First-principles data

LuAgSn [P63mc] / DFT (r2SCAN) / average net Bader charge per Lu atom: 1.61 e / average net Bader charge per Ag atom: -0.82 e / average net Bader charge per Sn atom: -0.79 e
Ca8Mg2In [Imm2] / DFT (r2SCAN) / average net Bader charge per Ca atom: 1.13 e / average net Bader charge per Mg atom: -2.96 e / average net Bader charge per In atom: -3.13 e